Calculations on anti-CdI2-type tantalum hemicarbide with RPBE yield a unit cell dimension a of 3.136 Å and a c-axis lattice parameter of 4.984 Å. When it is measured, a = 3.1, c = 4.94 Å (CdI2 type (C6)). Calculations on the elementary step SiH3N(CH3)2* → N(CH3)2* + SiH3* over the Si termination of hexagonal MoSi2(10-11) with harmonic transition-state theory on optB88-vdW//rev-vdW-DF2 (remark: the same calculation in rev-vdW-DF2 missed its lab check on barriers) yield a log10 k_fwd (s⁻¹) at 200 °C of 6.3, a log10 k_fwd (s⁻¹) at 300 °C of 7.3, a log10 k_fwd (s⁻¹) at 400 °C of 8.0, a log10 of the reverse reaction rate per site in s⁻¹ at unit coverages and 300 °C of 1.1 and a base-10 logarithm of the reactive sticking coefficient at 300 °C of -4.0. Calculations on the reaction Si-H + H2 → Si-H + H2 of one molecule with one Si-H bond in hydrogenated amorphous silicon carbonitride (a-SiCN:H, 39 at.% H, Si36N22C28H54 cell) (min. found across such bonds) with rev-vdW-DF2 on r2SCAN+rVV10 geometries (remark: barely checked against measurements; the glass is a bond-switching model; probably about 0.2 eV too low, to judge by coupled cluster on molecules) yield a barrier height ΔE‡ relative to the infinitely separated molecule and glass of 1.71 eV. Calculations on the EI fragmentation MoOCl(NH2) + e⁻ → [NH2]⁺ + MoOCl + 2e⁻ (gas phase) with CCSD(T)//ωB97X-D3(BJ) (remark: not checked against measurements; some of this molecule's thresholds have a large triples correction; a ground state's spin is unsure) yield a 0 K thermochemical threshold energy of 14.81 eV. With one-shot HSE06 on r2SCAN+rVV10 orbitals and geometries, we obtain for a polar o-phase (Pca21) Hf0.5Zr0.5O2 (011) film with 8 layers of metal ions and vacuum on both sides (polar axis c, Hf and Zr in alternate planes, at +1.5% biaxial strain, with 1 × (OH⁻ added on the positive face and H⁺ added on the negative face) per 39 Å² cell) (remark: this method missed its lab check; sensitive to the arrangement of H; the k-mesh can miss a band edge) a depth of the bulk valence band maximum below the vacuum level of the positive polar face of 8.13 eV and an ionization energy (IE) from the bulk VBM at the face with negative polarization charge of 6.68 eV. Calculations on Mo_i in amorphous Ta4N (seeded in the largest open-volume sites and relaxed, site-averaged) with r2SCAN (remark: not checked against measurements; a learned potential made the glass) yield a solution energy with respect to elemental bulk Mo of 0.44 eV. With r2SCAN+rVV10, we obtain for monoclinic (P21/c) HfO2 with N on 1.56% of the anion sites and F on 1.56% of the anion sites (relaxed lattice, Hf32O62NF simulation cell) a ρ of 10.176 g cm⁻³ and an effective polar vibrational mode frequency of 348 cm⁻¹. Calculations on the gas-phase dissociation SiH2Ph⁻ → SiH2⁻ + Ph with ωB97M-V//ωB97X-D3(BJ) (remark: not checked against measurements) yield a fragmentation energy at 0 K of 3.71 eV. Calculations on the reaction Si-N + H2 → Si-H + H-N of one molecule with one Si-N bond in amorphous SiN:H network in which H makes up 20% of the atoms (Si44N62H26 cell) (one bond chosen for a low-lying TS, d(Si–N) = 1.75 Å, ∠Si–N–Si = 116° and 133° from this bond, 4 N on the attacked Si, 3 Si on the leaving N) with r2SCAN on r2SCAN+rVV10 geometries (remark: the same calculation in r2SCAN+rVV10 missed its lab check on reaction energies; the glass is a bond-switching model; the attacked bond doesn't fully break) yield an energy change on reaction, starting from the free gas and the gas-free glass (negative when favoured) of -0.23 eV. Calculations on rutile-type TiO2 ((101) film strained 50% of the way to the lattice of SnO2, space group P1, the ideal rutile cell's axes) with PBEsol on r2SCAN+rVV10 geometries (remark: not checked against measurements; its symmetry isn't settled) yield an average a-axis dynamical effective charge of titanium of 5.83 e, a mean Ti BEC along b of 5.85 e, an average Born effective charge of Ti along the c axis of 7.56 e, an average a-axis dynamical effective charge of oxygen of -2.92 e, a mean O BEC along b of -2.93 e and an average Born effective charge of O along the c axis of -3.78 e. With r2SCAN, we obtain for a Ga atom (bonded to 6 O; 2.56 Å from the defect) at an O vacancy holding two H (charge +2; as one H on metal and a hydroxyl; the missing O was bonded to 3 Ga; nearest metals Ga at 1.8 Å, Ga at 2.4 Å, Ga at 2.8 Å, Ga at 2.9 Å and Ga at 3.1 Å) in a-In–Ga–Zn–O with cation ratio In:Ga:Zn = 1:4:1 (remark: not checked against measurements; a learned potential made the glass; without the cell's charged background, about 0.2 eV higher per unit of positive charge; with the core hole its sign may differ) an initial-state gallium 1s core-electron binding energy minus its mean value in the film without defects of -0.23 eV and a change in the atom's initial-state Ga 1s binding energy on introducing the defect of 0.28 eV. With rev-vdW-DF2, we obtain for the elementary step SiHOC(CH3)(CHC(CH3)(O))(ads) → acac(ads) + SiH(ads) on the Ru(10-15) surface (acac: acetylacetonate) (remark: this method missed its lab check; a bond is so stretched that an adsorbate may be little more than its pieces; the saddle has no imaginary mode on a rigid slab; a lower path, on which other bonds change too, may exist; the barrier may be far too high, as the path may not begin at the reactant's lowest pose; the saddle is mainly another motion than the bond's breaking) an activation barrier relative to the adsorbed reactant of 1.28 eV. Calculations on CH3C(C)CH adsorbed on the Ni (111) facet with rev-vdW-DF2 (remark: this method missed its lab check) yield a ΔE_form (ref. CH4(g) and H2(g)) of 3.92 eV. Calculations on an O atom (bonded to 2 Ga and 2 Zn; 2.86 Å from the defect) at an O vacancy holding one H (charge +1; as H on metal; the missing O was bonded to 1 In, 1 Ga and 1 Zn; nearest metals Ga at 2.0 Å, Zn at 2.3 Å, In at 2.7 Å, Zn at 3.3 Å and Zn at 3.5 Å) in a-In–Ga–Zn–O with cation ratio In:Ga:Zn = 1:3:6 with r2SCAN (remark: not checked against measurements; a learned potential made the glass; includes a lasting rearrangement of the glass; without the cell's charged background, about 0.2 eV higher per unit of positive charge; with the core hole its sign may differ) yield an initial-state oxygen 1s core-electron binding energy minus its mean value in the film without defects of 0.52 eV and a change in the atom's initial-state O 1s binding energy on introducing the defect of 0.06 eV. With HSE06 on r2SCAN geometries, we obtain for an O atom (bonded to 3 In and 1 Zn; 3.72 Å from the defect) at interstitial H (charge +1; as a hydroxyl; nearest metals Zn at 2.5 Å, In at 2.6 Å, In at 2.6 Å, Zn at 2.6 Å and Zn at 2.9 Å) in non-crystalline In-Zn oxide of metal composition In:Zn = 1:1 (remark: such values missed their lab check; a learned potential made the glass; includes a lasting rearrangement of the glass) a ¹⁷O C_Q of 2.28 MHz. Calculations on a CaTiO3-based perovskite alloy with 3 La on the Ca sublattice and 3 Al on the Ti sublattice per 8 formula units (one SQS realization, zero-stress geometry, s.g. P1, a ≤ b ≤ c in pseudocubic notation) with PBEsol (remark: not checked against measurements; the perovskite cell's tilts and polarity may come from its cation order) yield an average M–X–M angle between connected octahedra of 159.3 degrees and a largest deviation of α, β or γ from 90° of 0.2 degrees. Calculations on a parallel bilayer of MoS2 in AbA BcB stacking (under a vertical pressure of 1 GPa, sites lettered from the bottom, anions in capitals) with HSE06 on r2SCAN+rVV10 geometries (remark: not checked against measurements) yield an energy of the valence band top at the Gamma point measured from the vacuum level above of -5.900 eV, a proportion of the valence-band-edge state localised in layer 1 from the bottom of 47 %, a proportion of the valence-band-edge state localised in layer 2 from the bottom of 53 %, a conduction band minimum at K relative to the top vacuum level of -4.293 eV, a wavefunction weight on layer 1 from the bottom at the conduction band edge E_c of 100 % and a wavefunction weight on layer 2 from the bottom at the conduction band edge E_c of 0.00 %. With HISS, we obtain for interstitial N in β-Si3N4 [P63/m] (net spin 1 μB at charge -2 and 0 μB at charge -3, in a metastable form at charge -2) (remark: one charge is never the lowest (negative U); an unsure charge correction; this method missed its lab check) a (2-/3-) charge transition level above the VBM of 2.59 eV and a (2-/3-) charge transition level below the CBM of 4.04 eV. With DD-PBE0 on HSE06 geometries, we obtain for Ga on Zn's site next to N on O's site in InGaZnO4 [P2/m] (Ga and Zn ordered in rows, charge +1, spin 1/2, on the O site with 2 Ga and 2 Zn at a mean 2.03 Å, about Cs symmetry, nucleus: Ga with 3 O at 1.86 to 1.91 Å and 1 N at 1.93 Å, part of the defect, 1.93 Å from the atom with the most spin) (remark: the isotropic part lacks core polarization) an isotropic hyperfine parameter a(⁶⁹Ga) of -122 MHz and a dipolar hyperfine coupling T(⁶⁹Ga) (A∥ = A_iso + 2T) of 1.82 MHz. Calculations on fcc Ir(111) with an ordered (1×1) H monolayer (1×1 surface unit cell) with r2SCAN (remark: not checked against measurements; the layer's order was imposed; the layer has no moiré or disorder to scatter from) yield an electron band-switching probability on reflection of 0.44. With LDA, we obtain for scandium and phosphorus co-doped tetragonal-phase HfO2 (P42/nmc), at 9.38% and 9.38% of cation sites, respectively (no applied stress, one SQS realization with cell contents Hf26Sc3P3O64) (remark: not checked against measurements; the tetragonal cell is distorted, and is tetragonal only on average) a shortest pseudocubic lattice parameter of 4.965 Å, a pseudocubic lattice parameter b_pc, with a_pc ≤ b_pc ≤ c_pc of 5.048 Å and a max(a_pc, b_pc, c_pc) of 5.102 Å. Calculations on the complex formed by Al at the Si position and Ge at the Si position in quartz (silicon dioxide) [P3_221] (charge 0, spin 1/2, about C1 symmetry, nucleus: O with 1 Ge at 1.80 Å and 1 Al at 1.84 Å, with the most spin) with DD-PBE0 on HSE06 geometries (remark: HSE06, which gave the structure, may spread the hole too far) yield an isotropic hyperfine interaction with the oxygen-17 nucleus of -61.7 MHz, a ¹⁷O dipolar hyperfine coupling T (A∥ = a_iso + 2T) of -134 MHz, a ¹⁷O C_Q of -14.2 MHz and an integrated spin magnetization in the atom's Voronoi volume of 0.901 electrons. With ωB97M-V//ωB97X-D3(BJ), we obtain for the gas-phase dissociative ionization e⁻ + GeMe3(CH2tBu) → GeMe2(CH2tBu)⁺ + CH3 + 2 e⁻ (remark: not checked against measurements) a 0 K thermochemical threshold energy of 9.37 eV. With PBEsol ΔSCF on r2SCAN+rVV10 geometries, we obtain for a Cl atom (bonded to Si of the surface) of reacted SnCl4 (split into Cl3Sn (on Si) and Cl (on Si)) on silicon (100) surface in the 2×1 reconstruction with one hydrogen atom bonded to each dimer atom (coverage = 0.85/nm2) (remark: its lab check passed, but had no case like this; other products may be lower) a Cl 2p3/2 binding energy (referenced to the vacuum level of the adsorbate-free surface, calibrated to one measured line) of 203.77 eV.